Simulation summary

Cd$_2$PbRb$_2$Se$_4$ (C2/m, No. 12), at 6 GPa
functional: mBJ
optical absorption threshold at 10 per micron: 3.440 eV
reflectivity R(λ = 589 nm): 20.76 %
refractive index at 589 nm: 2.674
imaginary part of the refractive index at 589 nm: 0.000
refractive index at 193 nm: 1.978
imaginary part of the refractive index at 193 nm: 1.673

Ba2ZnWO6 (Fm-3m)
functional: HSE06
optical absorption threshold at 10 per micron: 4.777 eV
reflectivity R(λ = 589 nm): 13.79 %
refractive index at 589 nm: 2.182
imaginary part of the refractive index at 589 nm: 0.000
refractive index at 193 nm: 2.022
imaginary part of the refractive index at 193 nm: 1.758

Al$_4$As$_3$Ga$_4$P$_5$ (Pmm2, No. 25), at 8 GPa
functional: PBEsol+D3(BJ)
optical absorption threshold at 10 per micron: 2.958 eV
reflectivity R(λ = 589 nm): 31.68 %
refractive index at 589 nm: 3.574
imaginary part of the refractive index at 589 nm: 0.051
refractive index at 193 nm: 1.379

HfN$_2$Zn (I4$_1$/amd, No. 141)
functional: HSE06
optical absorption threshold at 10 per micron: 3.913 eV
reflectivity R(λ = 589 nm): 23.64 %
refractive index at 589 nm: 2.892
imaginary part of the refractive index at 589 nm: 0.000
refractive index at 193 nm: 2.393
imaginary part of the refractive index at 193 nm: 2.006

tricesium hexafluoroscandate (Fm-3m, No. 225)
functional: PBEsol
optical absorption threshold at 10 per micron: 7.375 eV
reflectivity R(λ = 589 nm): 5.142 %
refractive index at 589 nm: 1.587
imaginary part of the refractive index at 589 nm: 0.000
refractive index at 193 nm: 1.860
imaginary part of the refractive index at 193 nm: 0.007

HgNa$_2$SSe$_3$Si (Cm, No. 8)
functional: r2SCAN
optical absorption threshold at 10 per micron: 2.389 eV
reflectivity R(λ = 589 nm): 24.38 %
refractive index at 589 nm: 2.942
imaginary part of the refractive index at 589 nm: 0.156
refractive index at 193 nm: 2.379
imaginary part of the refractive index at 193 nm: 1.235

CaO$_8$P$_2$Ti (C2/m, No. 12), +3.6% biaxial (100) strain at constant perpendicular cell length
functional: HSE06
optical absorption threshold at 10 per micron: 4.525 eV
reflectivity R(λ = 589 nm): 8.417 %
refractive index at 589 nm: 1.817
imaginary part of the refractive index at 589 nm: 0.000
refractive index at 193 nm: 1.785
imaginary part of the refractive index at 193 nm: 0.530

AsB$_4$BiSb$_2$ (Amm2, No. 38), under biaxial strain of -1.6% in the (001) plane
functional: B3PW91
optical absorption threshold at 10 per micron: 3.705 eV
reflectivity R(λ = 589 nm): 28.41 %
refractive index at 589 nm: 3.283
imaginary part of the refractive index at 589 nm: 0.009
refractive index at 193 nm: 3.164
imaginary part of the refractive index at 193 nm: 3.548

2H-WTe2 (P63/mmc), at 4 GPa
functional: HSE06
optical absorption threshold at 10 per micron: 1.848 eV
reflectivity R(λ = 589 nm): 44.14 %
refractive index at 589 nm: 4.681
imaginary part of the refractive index at 589 nm: 1.117
refractive index at 193 nm: 1.702
imaginary part of the refractive index at 193 nm: 2.724

HgMg$_2$S$_4$Zn (Cm, No. 8), under biaxial strain of +3% in the (010) plane
functional: HSE06
optical absorption threshold at 10 per micron: 3.522 eV
reflectivity R(λ = 589 nm): 16.51 %
refractive index at 589 nm: 2.369
imaginary part of the refractive index at 589 nm: 0.011
refractive index at 193 nm: 2.743
imaginary part of the refractive index at 193 nm: 0.967

LiO$_2$Y (P6$_3$/mmc, No. 194)
functional: r2SCAN
optical absorption threshold at 10 per micron: 4.833 eV
reflectivity R(λ = 589 nm): 8.873 %
refractive index at 589 nm: 1.849
imaginary part of the refractive index at 589 nm: 0.000
refractive index at 193 nm: 2.205
imaginary part of the refractive index at 193 nm: 0.580

F$_7$K$_3$Zn$_2$ (I4/mmm, No. 139)
functional: evGW@r²SCAN
optical absorption threshold at 10 per micron: 11.75 eV
reflectivity R(λ = 589 nm): 2.323 %
refractive index at 589 nm: 1.360
imaginary part of the refractive index at 589 nm: 0.000
refractive index at 193 nm: 1.395
imaginary part of the refractive index at 193 nm: 0.000